Task: estimate the ωB97M-V//r²SCAN+rVV10 result for the reaction [C4H9S]* + ZrCp(NMe2)3 → NMe2* + [C4H9S]Zr(C5H5)(NMe2)2 (ZrCp(NMe2)3 = (cyclopentadienyl)tris(dimethylamido)zirconium) at a full inhibitor layer of butanethiol (bound by BuSH + OH* → C4H9S* + H2O; 3.3 per nm²), less one molecule per cell, on amorphous HfO2 with 6.7×10¹⁴ OH/cm² (1.19 nm² cell) (remark: not checked against measurements; one patch of a glass that a learned potential made).
Answer: reaction energy to the fully separated products, referenced to the separated reactants 1.31 eV